{"formula": "C17H10N5O8Se4", "sg": "P-1, no. 2", "xc": "HSE06+D3(BJ)", "calculated lowest direct bandgap [eV]": 1.091}
{"formula": "Föppl-structure LiO", "case": "-3% biaxial strain in the (10-10) plane", "xc": "HSE06 hybrid DFT", "remark": "doubtful", "hole conductivity effective mass (directional harmonic mean) [m0]": 1.931}